TS2 for Si–N bond cleavage of Si(NH2)F2–NHSiH3 by HF/HCl in water, a cluster model of Si₃N₄ (3 further explicit waters, etchant at 1 mol/L, its parts already together, associative path; at this point: 2 H transfers) was studied in B3LYP-D4/C-PCM, where its Si–N distance to the leaving group equals 1.772 angstrom and its magnitude of the unstable-mode frequency equals 856 1/cm. a coherent, periodic (110) multilayer of perovskite-phase SrTiO3 and SrZrO3 (1 and 3 cation planes alternating, σ = 0, space group P21, pseudocubic a ≤ b, monodomain, T = 0 K, strain held fixed) was studied in PBEsol (remark: not checked against measurements; the cell is polar, so this may be a frozen ferroelectric's response; omits the quantum motion that keeps real SrTiO3 non-polar), where its out-of-plane dielectric constant between fields of ±1 MV/cm equals 49.2, its ΔP⊥ at an out-of-plane field of 1 MV/cm equals 4.27 μC/cm2 and its energy-storage density W at E = 1 MV/cm (E ⊥ layers) equals 2.14 J/cm³. Si3Ge:P (host space group P-4m2, [P] = 1.9×10²⁰ cm⁻³, 0.521% of Si sites) (ordered alloy, periodic neutral doping, site next to 4 Si atoms, host r2SCAN lattice (no dopant-induced strain), site symmetry -42m, without spin-orbit coupling) was studied in LAK on r²SCAN geometries (remark: not checked against measurements; another form is close in energy, and other methods may prefer it), where its shift of the valence band maximum on doping, referenced to the host atomic cores equals -0.010 eV, its Bloch spectral weight of the VB edge equals 98 %, its proportion of the VBM wavefunction residing on P equals 0.2 %, its conduction-band shift ΔEc relative to the undoped crystal, aligned at the host cores equals -0.015 eV, its conduction-band-edge spectral weight after doping equals 100 % and its P contribution to the conduction band minimum equals 0.4 %. the gas-phase dissociative ionization e⁻ + ZnMePh → ZnMe + Ph⁺ + 2 e⁻ was studied in CCSD(T)//ωB97X-D3(BJ) (remark: not checked against measurements), where its thermodynamic threshold (T = 0 K) equals 12.00 eV. Within HSE06 on r²SCAN geometries, an O atom (bonded to 3 Ga at 1.84 to 1.87 Å) in amorphous In-Ga-Zn oxide (In:Ga:Zn = 1:4:1) (defect-free, quenched sample 3) (remark: such values missed their lab check; a learned potential made the glass) is found to have a ¹⁷O quadrupole coupling constant (C_Q) of 6.25 MHz. A surface N atom (bonded to 2 Si, and to C of the adsorbate; 0.3 Å below the adsorbate-free surface's top heavy atom) beside reacted Pt(MeCp)Me3 (split into C9H15Pt (on N and Si) and H (on N)) on clean β-Si3N4(0001) surface (0.67 nm⁻² coverage) was studied in r²SCAN+rVV10 (remark: the surface is metastable, as it has a lower form; other products may be lower), where its smallest bonded N–Si distance equals 1.72 angstrom, its max. N-Si bond distance equals 1.73 angstrom and its bond length between surface N and adsorbate C equals 1.48 angstrom. Within PBEsol, an isolated Pt atom on a graphene sheet under 1.5% in-plane biaxial tensile strain (remark: the same calculation in r2SCAN+rVV10 missed its lab check on metal adatoms) is found to have an atomic adsorption energy with respect to the isolated atom (negative means binding) of -2.220 eV. Os migration by the vacancy mechanism in MoN (Pnma) (on Mo's site, paired with a vacancy of Mo, axes b < c < a) was studied in RPBE on r²SCAN geometries (remark: the same calculation in r2SCAN missed its lab check; the perfect host can distort, which makes this less sure), where its Q at fixed vacancy concentration equals 2.53 eV.